Calculated properties

formula & symmetry & case & method & remark & result \\
\hline
a-InZnO (In:Zn = 1:5) & - & O atom (bonded to 1 In and 3 Zn; to 1 In and 2 Zn without the defect; 3.57 Å from the defect) at an O vacancy (charge 0; the missing O was bonded to 2 In and 2 Zn; nearest metals Zn at 1.7 Å, In at 1.9 Å, In at 2.3 Å, Zn at 2.3 Å and Zn at 2.9 Å) & r2SCAN & such values missed their lab check; a learned potential made the glass; it may ionize in a larger cell & quadrupole coupling C_Q of ¹⁷O 3.23 MHz; field-gradient asymmetry η 0.29 \\
beta-Si3N4 & P63/m & Re on Si's site, charge +1, spin 1, about Cs symmetry, nucleus: N with 2 Si at 1.73 to 1.74 Å and 1 Re at 1.90 Å, 1.9 Å from the atom with the most spin, mean of 2 alike & HSE06 & - & principal ¹⁴N hyperfine value (smallest in size) -2.78 MHz; principal ¹⁴N hyperfine value (middle in size) -4.45 MHz; principal ¹⁴N hyperfine value (largest in size) 5.33 MHz; core-polarization part of the isotropic ¹⁴N hyperfine coupling -2.94 MHz \\
monoclinic (P21/c) ZrO2 with Be on 3.12% of the cation sites and compensating vacancies on 1.56% of the O sites & - & clamped to the polar phase's (001) plane at -2% biaxial strain, in its own lowest orientation, one quasi-random Zr31BeO63 cell & HSE06 on r²SCAN+rVV10 geometries & not checked against measurements & highest filled level relative to the polar Pca21 film's (aligned at the anions) -0.03 eV; lowest empty level relative to the polar Pca21 film's (aligned at the anions) -0.03 eV \\
β-Ga2O3 & C2/m & Ag on Ga's site, charge -1, spin 1/2, on the Ga site with 6 O at a mean 2.00 Å, about C1 symmetry, nucleus: Ga with 6 O at 1.90 to 2.09 Å, 3.08 Å from the atom with the most spin & PBEsol on HSE06 geometries & the isotropic part lacks core polarization & isotropic ⁶⁹Ga hyperfine coupling a -12.6 MHz; axial ⁶⁹Ga hyperfine coupling b (A∥ = a + 2b) 0.29 MHz \\
Si$_{2}$Cl$_{6}$* dissociation to SiCl$_{2}$SiCl$_{3}$* and Cl* on Mo/Si-terminated t-MoSi$_{2}$(110) & - & - & r²SCAN+rVV10//rev-vdW-DF2 & not checked against measurements & reaction energy (each species adsorbed separately) -0.94 eV \\
cyclo[CH$_2$CH$_2$CH$_2$CH$_2$CH$_2$]* + * → cyclo[CH$_2$CH$_2$CH$_2$CH$_2$CH]* + H* on CoSi$_2$(110) (Co/Si-terminated) & - & - & r²SCAN+rVV10//rev-vdW-DF2 & the same calculation in rev-vdW-DF2 missed its lab check & activation barrier from the adsorbed reactant 1.03 eV; energy of the transition state relative to the gas-phase reactant 0.43 eV \\
wurtzite AlN & P63mc & As on N's site, net spin 1 μB at charge +1 and 0 μB at charge 0 & HSE06 & - & transition level above valence band (+1/0) 1.24 eV; transition level below conduction band (+1/0) 4.35 eV \\
cubic BN & F-43m & substitutional Ni on the B site at a perfect screw dislocation, 1/2⟨110⟩ Burgers vector, ⟨110⟩ line direction, most stable core configuration found, defect spacing 10.2 Å along the line & r2SCAN & - & distance from Ni to its nearest atom (in the bulk, charge -1) 1.80 Å; Löwdin charge of Ni (in the bulk, charge -1) 1.21 e; Hirshfeld moment of Ni (in the bulk, charge -1) 1.40 μB \\
the gas-phase reaction HfH4 + NH3 → HfH3(NH2) + H2 & - & - & PBE0-D3(BJ) & not checked against measurements & reaction entropy at 298 K and 1 bar 0 J/(mol K) \\
InP & F-43m & ordered alloy with Sb on 1 of 8 P sites, neutral In8P7Sb cell of symmetry F-43m, in tension along [111], other stresses relaxed & r2SCAN & - & strain energy (at 15% tensile strain) 163.9 meV/atom; strain energy (at 17.5% tensile strain) 208.7 meV/atom; strain energy (at 20% tensile strain) 246.8 meV/atom \\
Bi/Si(100)-p(2×2) (single adatom, clean surface with buckled dimers) & - & adsorbed without reacting with the surface & rev-vdW-DF2 & the same calculation in r2SCAN+rVV10 missed its lab check & binding energy against the free atom (positive if bound) 2.75 eV \\
a-GaZnO (Ga:Zn = 1:2) & - & O atom (bonded to 1 Ga and 2 Zn; 3.10 Å from the defect) at an O vacancy holding two H (charge +2; as one H on metal and a hydroxyl; the missing O was bonded to 1 Ga and 3 Zn; nearest metals Zn at 1.7 Å, Zn at 2.0 Å, Zn at 2.9 Å, Ga at 3.0 Å and Zn at 3.1 Å) & LAK on r²SCAN geometries & such values missed their lab check; a learned potential made the glass; includes a lasting rearrangement of the glass & quadrupole coupling C_Q of ¹⁷O 3.55 MHz \\
one-electron reduction of aqueous [CuF(H$_2$O)$_5$]²⁺ to [CuF(H$_2$O)$_5$]⁺ & - & - & ωB97M-V/SMD//B3LYP-D4 with 12 explicit outer waters & the method's mean absolute error on like measurements is 0.19 V; a species often fell apart among outer waters & standard reduction potential vs SHE 2.81 V \\
amorphous indium gallium zinc oxide with an atomic ratio of In:Ga:Zn = 10:1:1 & - & O atom (of a hydroxyl; neighbours In at 2.12 Å (which has 5 O), Zn at 2.17 Å (4 O), In at 2.35 Å (6 O); H at 0.987 Å; 0.99 Å from the defect) at interstitial H (charge -1; as a hydroxyl; nearest metals In at 2.3 Å, Zn at 2.4 Å, In at 2.5 Å, In at 2.7 Å and In at 2.9 Å) & r²SCAN ΔSCF & a learned potential made the glass; it may ionize in a larger cell; metals trap two of the electrons, and in HSE06 such forms are almost never as stable as charge +1; includes a lasting rearrangement of the glass; without the cell's charged background, about 0.2 eV higher per unit of positive charge & core-level O 1s binding-energy shift (relative to its element's mean in the defect-free film) 1.46 eV \\
aqueous cleavage of the Si-O bond of Si(OH)3-OC2H5 (a cluster model of deposited SiO2) by water (helped by H3PO4) & - & 3 additional explicit H₂O, etchant at 1 mol L⁻¹, associative reaction path & ωB97M-V/SMD//B3LYP-D4 & this method missed its lab check & Gibbs energy of the reactant complex relative to the separated reactants (25 °C) 25.2 kJ/mol; Gibbs energy of the first intermediate relative to the separated reactants (adduct, 25 °C) 65.7 kJ/mol; Gibbs energy of the second transition state relative to the separated reactants (H transfer, 25 °C) 66.3 kJ/mol; Gibbs energy of the second intermediate relative to the separated reactants (adduct, 25 °C) 64.2 kJ/mol; Gibbs energy of the product complex relative to the separated reactants (25 °C) 10.2 kJ/mol \\
gaseous TaF3(NH2) & - & name: amidotrifluorotantalum & binary-encounter-Bethe (BEB) theory on G0W0 levels//ωB97X-D3(BJ) & not checked against measurements & total electron-impact ionization cross section at 8 eV 0.0271 Å²; total electron-impact ionization cross section at 10 eV 0.219 Å²; total electron-impact ionization cross section at 12 eV 0.483 Å²; total electron-impact ionization cross section at 15 eV 0.990 Å²; total electron-impact ionization cross section at 20 eV 2.92 Å²; total electron-impact ionization cross section at 30 eV 6.09 Å² \\